Computed values

formula & space group & theory & result \\
\hline
CuYbSi & P6$_{3}$/mmc & r2SCAN & Yb 5d projected DOS at the Fermi level (states/eV per Yb atom) 0.33; Yb 4f projected DOS at the Fermi level (states/eV per Yb atom) 3.62; Cu 3d projected DOS at the Fermi level (states/eV per Cu atom) 0.13; Si 3p projected DOS at the Fermi level (states/eV per Si atom) 0.52 \\
In$_{5}$Ru$_{2}$Sc$_{4}$ & P2/m & r2SCAN & volume 21.1 Å^3/atom \\